First-principles data

| Crystal | Space group | Theory | Result |
|---|---|---|---|
| intermetallic Sc3Ag3Au2 | P-62m, No. 189 | r2SCAN | ΔH_f -0.50 eV/atom |
| Sr7SiN6 | Pbcn, No. 60 | r2SCAN | average partial charge on strontium by Bader partitioning 1.38 e; average partial charge on silicon by Bader partitioning 3.02 e; average partial charge on nitrogen by Bader partitioning -2.12 e |
| actinium protactinium molybdenum oxide (AcPaMo2O8) | I-4, No. 82 | r2SCAN+U | nearest-neighbour Mo–O distance 1.95 Å; nearest-neighbour Pa–O distance 2.30 Å; nearest-neighbour Ac–O distance 2.49 Å |
| lanthanum osmium oxide (La2OsO5) | I4/m, No. 87 | r2SCAN | absolute value of the spin moment μ_S at the Os site (SOC included) 0.51 μ_B |
| intermetallic Mn7Pd9 | I4/mmm, No. 139 | r2SCAN | ΔH_f -0.52 eV/atom |
| intermetallic Y2FeIn | P4/mmm, No. 123 | r2SCAN | mean Y Bader volume 17.7 Å³; mean Fe Bader volume 26.9 Å³; mean In Bader volume 33.8 Å³ |
| CeSbN | P4/nmm, No. 129 | r2SCAN | ΔH_f -1.26 eV/atom |
| VSb3(PO4)6 | R3 | r2SCAN+U | B/G 1.46; longitudinal sound velocity 6.09 km/s; transverse elastic wave velocity v_t 3.65 km/s; average sound velocity 4.04 km/s; Debye temperature (Θ_D) 510 K; minimum lattice thermal conductivity 1.3 W/m·K |
| intermetallic MnCu4Au | F-43m, No. 216 | r2SCAN | mean Mn Bader volume 11.8 Å³; mean Cu Bader volume 11.9 Å³; mean Au Bader volume 20.0 Å³ |
| bismuth dioxide | R3m, No. 160 | r2SCAN | μ_0M_s 0.14 T; spin polarization at E_F -92 % |
| lithium chromium uranium sulfide (Li3CrU2S6) | P-1, No. 2 | r2SCAN | ΔH_f -1.56 eV/atom |
| Ti4C2SbAs | P-6m2, No. 187 | r2SCAN | carbon electric field gradient (V_zz) 0.13 ×10²¹ V/m²; C quadrupolar asymmetry parameter η_Q 0.00; antimony electric field gradient (V_zz) -28.1 ×10²¹ V/m²; Sb quadrupolar asymmetry parameter η_Q 0.00; magnitude of the Sb quadrupole coupling constant 368 MHz; highest pure quadrupole resonance frequency of antimony 111 MHz |
| Hf3PdPt2ZnIn2 | Amm2, No. 38 | r2SCAN | electronic density of states at the Fermi level N(E_F) 0.23 per eV per atom |
| C5H9ErN2O8 | C2221, No. 20 | r2SCAN+rVV10 | per-atom electron population of the occupied N(2p) states 4.1; barycentre of the filled part of the N 2p band referenced to the valence band edge E_v -5.20 eV; per-atom electron population of the occupied H(1s) states 0.7; barycentre of the filled part of the H 1s band referenced to the valence band edge E_v -5.92 eV; per-atom electron population of the occupied Er(5d) states 1.2; barycentre of the filled part of the Er 5d band referenced to the valence band edge E_v -3.99 eV |
| intermetallic HfPtCuGa | F-43m, No. 216 | r2SCAN | nearest-neighbour Hf–Cu distance 2.73 Å; nearest-neighbour Hf–Pt distance 2.73 Å; nearest-neighbour Pt–Ga distance 2.73 Å |
| intermetallic Sc2NiIn2Sn4 | Cmmm, No. 65 | r2SCAN | Sc 3d partial density of states at the Fermi level per eV per Sc atom 0.73; Ni 3d partial density of states at the Fermi level per eV per Ni atom 0.35; In 5s partial density of states at the Fermi level per eV per In atom 0.055; In 5p partial density of states at the Fermi level per eV per In atom 0.28; Sn 5s partial density of states at the Fermi level per eV per Sn atom 0.032; Sn 5p partial density of states at the Fermi level per eV per Sn atom 0.29 |